DFT results

Crystal	Space group	Theory	Result
Nb2MnRu	P4/mmm	r²SCAN	average net Bader charge per Nb atom 0.92 e; average net Bader charge per Mn atom -0.63 e; average net Bader charge per Ru atom -1.21 e
tetragonal Y4MgRh5	P4/mmm	r²SCAN	average net Bader charge per Y atom 1.60 e; average net Bader charge per Mg atom 1.57 e; average net Bader charge per Rh atom -1.59 e
orthorhombic TaCrNi	Amm2	r²SCAN	average net Bader charge per Ta atom 0.76 e; average net Bader charge per Cr atom 0.04 e; average net Bader charge per Ni atom -0.79 e
trigonal NaInPaCl6	P-31c	r²SCAN+rVV10	average net Bader charge per Na atom 0.88 e; average net Bader charge per In atom 0.85 e; average net Bader charge per Pa atom 2.49 e; average net Bader charge per Cl atom -0.71 e
monoclinic Ba2YCoO5	P21/c	r²SCAN+U	average net Bader charge per Ba atom 1.55 e; average net Bader charge per Y atom 2.19 e; average net Bader charge per Co atom 1.54 e; average net Bader charge per O atom -1.37 e
tetragonal Sc5CuZn4	P4/mmm	r²SCAN	average net Bader charge per Sc atom 1.46 e; average net Bader charge per Cu atom -1.58 e; average net Bader charge per Zn atom -1.43 e
Tm5Tl3	P63/mcm	r²SCAN	average net Bader charge per Tm atom 1.27 e; average net Bader charge per Tl atom -2.12 e
Ta2MoMn	Fm-3m	r²SCAN	average net Bader charge per Ta atom 0.63 e; average net Bader charge per Mo atom -0.74 e; average net Bader charge per Mn atom -0.53 e
tetragonal Y5SnSe4	I4/m	r²SCAN+rVV10	average net Bader charge per Y atom 1.70 e; average net Bader charge per Sn atom -2.05 e; average net Bader charge per Se atom -1.61 e
trigonal K2Ti2Sn2O7	P-3m1	r²SCAN	average net Bader charge per K atom 0.87 e; average net Bader charge per Ti atom 2.23 e; average net Bader charge per Sn atom 1.33 e; average net Bader charge per O atom -1.27 e
tetragonal La2MnSb4	P-4m2	r²SCAN+rVV10	average net Bader charge per La atom 1.52 e; average net Bader charge per Mn atom 0.52 e; average net Bader charge per Sb atom -0.89 e
antiperovskite Li3HTe	-	r²SCAN	average net Bader charge per Li atom 0.88 e; average net Bader charge per H atom -0.91 e; average net Bader charge per Te atom -1.74 e
rhombohedral Cs4CeY3Se8	R-3m	r²SCAN+rVV10	average net Bader charge per Cs atom 0.77 e; average net Bader charge per Ce atom 1.81 e; average net Bader charge per Y atom 1.98 e; average net Bader charge per Se atom -1.36 e
KCoNp2S4	Cmcm	r²SCAN	average net Bader charge per K atom 0.83 e; average net Bader charge per Co atom 0.58 e; average net Bader charge per Np atom 1.83 e; average net Bader charge per S atom -1.27 e
monoclinic Y4CoSe2S	P2/m	r²SCAN	average net Bader charge per Y atom 1.68 e; average net Bader charge per Co atom -2.15 e; average net Bader charge per Se atom -1.49 e; average net Bader charge per S atom -1.60 e
triclinic C9H12LiNO3	P-1	r²SCAN+rVV10	average net Bader charge per Li atom 0.91 e; average net Bader charge per C atom 0.41 e; average net Bader charge per O atom -1.27 e; average net Bader charge per N atom -1.34 e; average net Bader charge per H atom 0.05 e